Calculated properties

GdBiO₃ (Pnma), U: 5, valence: 3 by r²SCAN+U, with Gd³⁺ and U = 5 eV -> highest filled 4f level in r2SCAN+U -5.6 eV, position of the lowest unoccupied 4f level (r2SCAN+U) 6.3 eV